{"compound": "LiHg2AlSe4", "space_group": "I-4", "method": "HSE12+SOC", "single-crystal elastic constant C13 [GPa]": 37.59, "single-crystal elastic constant C33 [GPa]": 62.08, "single-crystal elastic constant C44 [GPa]": 24.59, "ν_VRH": 0.320, "polycrystalline longitudinal sound velocity [km/s]": 3.434, "isotropic aggregate V_S [km/s]": 1.768}
{"compound": "ordered GeS0.25Te0.75", "space_group": "R3m", "system": "(0001) in-plane biaxial strain of +1%", "method": "DFT-PBEsol", "calculated bandgap [eV]": 0.0}
{"compound": "EuAuZn2Ge", "space_group": "I4mm", "method": "DFT-r2SCAN", "formation energy from the elements [eV/atom]": -0.6}
{"compound": "LiAlSiGeO6", "space_group": "P2", "method": "DFT-HSE06", "shortest Li–neighbor distance in the first coordination shell [Å]": 1.969, "distance from Li to its farthest first-shell neighbor [Å]": 2.010}
{"compound": "Be2Si2P3As", "space_group": "Fmm2", "system": "P1 ordered phase, 67% dissimilar pairs", "method": "DFT-r2SCAN", "energy relative to the C2 ordering [meV/atom]": 8.117}
{"compound": "AgAuB2S4", "space_group": "I-4", "method": "DFT-PBEsol", "formation energy from the elements [eV/atom]": -0.2}
{"compound": "MgMnCu4Zn2", "space_group": "P4/mmm", "system": "+3% biaxial strain in the (100) plane", "method": "DFT-PBEsol", "net magnetic moment μ [μB per atom]": 0.0}
{"compound": "Sn3Ge12Pb", "space_group": "P3m1", "system": "+1% axial strain in the [11-20] direction", "method": "PBEsol+D3(BJ)", "calculated bandgap [eV]": 0.0}
{"compound": "PbHg4S5", "space_group": "P3m1", "method": "PET-OMAD-S (machine-learned potential)", "formation energy from the elements [eV/atom]": -0.2}
{"compound": "GeMn2F6", "space_group": "P-31m", "method": "DFT-HSE06", "cell volume per atom [Å³ per atom]": 14}
{"compound": "Hg3Mn4S3Te4", "space_group": "R3m", "method": "PET-OMat-S (machine-learned potential)", "remark": "without LO-TO splitting", "highest-frequency Γ mode without LO–TO splitting [cm^-1]": 292}
{"compound": "NaLaRu2O6", "space_group": "P4/mmm", "method": "DFT-r2SCAN", "formation energy from the elements [eV/atom]": -1.9}
{"compound": "Ti3Co2NiSi3", "space_group": "P3m1", "method": "BEEF-vdW", "calculated bandgap [eV]": 0.0}
{"compound": "In4Al3Sb2As5", "space_group": "R3m", "system": "-2.4% biaxial strain in the (10-10) plane", "method": "PET-OMat-S (machine-learned potential)", "cell volume per atom [Å³ per atom]": 28}
{"compound": "HgIn4P4Se", "space_group": "R3m", "method": "DFT-r2SCAN", "volumetric mass density [g cm⁻³]": 5.428, "⟨d_NN⟩ [Å]": 2.545, "unit cell dimension a [Å]": 4.196, "unit-cell parameter c [Å]": 51.92, "average nearest-neighbor distance at the 4-coordinate Se site [Å]": 2.688}
{"compound": "Pd6Si", "space_group": "P4/mmm", "method": "PET-OMat-S (machine-learned potential)", "cell volume per atom [Å³ per atom]": 15}